DFT results

With PBEsol, we obtain for TaMoW2 [Fm-3m] (on the lattice of TaNbW2) a density of states N(E) averaged over approximately E_F ± 0.2 eV of 0.417 states/eV per atom.

Calculations on cubic TiPd7 [Fm-3m, no. 225] (+1.5% biaxial strain in the (001) plane) with PBEsol yield a density of states N(E) averaged over approximately E_F ± 0.2 eV of 1.094 states/eV per atom, a strain energy of 3.345 meV per atom and an average in-plane stress (σ_xx + σ_yy)/2 (tensile > 0) of 2.518 GPa.

With optB86b-vdW, we obtain for ZnAl2B6 [P6/mmm] a density of states N(E) averaged over approximately E_F ± 0.2 eV of 0.103 states/eV per atom.

Calculations on rhombohedral Ti2InS [R3m, no. 160] with r2SCAN+rVV10 yield a density of states N(E) averaged over approximately E_F ± 0.2 eV of 0.801 states/eV per atom and a Fermi velocity averaged over the Fermi surface of 2.604 10⁵ m/s.

With PBEsol, we obtain for tetragonal WRuCu2 [I-4m2, no. 119] a density of states N(E) averaged over approximately E_F ± 0.2 eV of 0.463 states/eV per atom, a Fermi velocity averaged over the Fermi surface of 3.196 10⁵ m/s, a Voigt–Reuss–Hill shear modulus of 68.21 GPa, an E_Hill of 188.2 GPa, a C11 of 289.1 GPa and a C12 of 263.6 GPa.

With BEEF-vdW, we obtain for ZrZn [P4/mmm] a density of states N(E) averaged over approximately E_F ± 0.2 eV of 0.319 states/eV per atom and a ρλ product along [001] of 51.95 10⁻¹⁶ Ω m².

With HSE06, we obtain for cubic MgZr3C [Pm-3m, no. 221] a density of states N(E) averaged over approximately E_F ± 0.2 eV of 0.385 states/eV per atom, a Voigt–Reuss–Hill shear modulus of 96.62 GPa, an E_Hill of 232.2 GPa, a C11 of 279.9 GPa, a C12 of 54.76 GPa and a C44 of 87.25 GPa.

With optB88-vdW, we obtain for rhombohedral SrCu4P2 [R-3m, no. 166] (on the lattice of BaCu4P2) a density of states N(E) averaged over approximately E_F ± 0.2 eV of 0.219 states/eV per atom.

Calculations on tetragonal WCu4 [I4/mmm, no. 139] with LAK (remark: doubtful) yield a density of states N(E) averaged over approximately E_F ± 0.2 eV of 0.423 states/eV per atom.

With r2SCAN, we obtain for orthorhombic NbRh2 [Cmcm, no. 63] (on the lattice of WRh2) a density of states N(E) averaged over approximately E_F ± 0.2 eV of 0.854 states/eV per atom.

Calculations on Au3Cu [I4/mmm] (+2.4% biaxial strain in the (100) plane, other dimensions held) with PBEsol yield a density of states N(E) averaged over approximately E_F ± 0.2 eV of 0.286 states/eV per atom, a Fermi velocity averaged over the Fermi surface of 11.02 10⁵ m/s, a strain energy of 18.08 meV per atom and an average in-plane stress (σ_xx + σ_yy)/2 (tensile > 0) of 7.213 GPa.

Calculations on alpha-elemental tin (+2% biaxial strain in the (111) plane, other dimensions held) with LDA yield a density of states N(E) averaged over approximately E_F ± 0.2 eV of 0.111 states/eV per atom.